compound & system & functional & remark & result \\
\hline
amorphous phase of In-Ga-Zn-O with 4:1:1 cation stoichiometry & In atom (bonded to 4 O; to 5 O without the defect; 2.51 Å from the defect) at an O vacancy holding one H (charge +1; as H on metal; the missing O was bonded to 4 In; nearest metals In at 2.1 Å, In at 2.3 Å, In at 2.5 Å, In at 2.6 Å and Ga at 3.3 Å) & LAK on r2SCAN geometries & such values missed their lab check, which had only other elements; a learned potential made the glass & quadrupole coupling constant C_Q of ¹¹⁵In -258 MHz \\
amorphous phase of In-Ga-Zn-O with 3:1:1 cation stoichiometry & In atom (with a share of the trapped electrons; neighbours O at 2.12, 2.13, 2.27 and 2.38 Å; nearest metal Ga at 2.76 Å; 1.62 Å from the defect) at an O vacancy (charge 0; the missing O was bonded to 2 In and 1 Ga; nearest metals In at 1.6 Å, Ga at 1.7 Å, In at 2.2 Å, In at 3.1 Å and Zn at 3.5 Å) & HSE06 on r2SCAN geometries & such values missed their lab check, which had only other elements; a learned potential made the glass; the sign means little, as η is near 1 & quadrupole coupling constant C_Q of ¹¹⁵In 324 MHz; EFG asymmetry parameter η 0.99 \\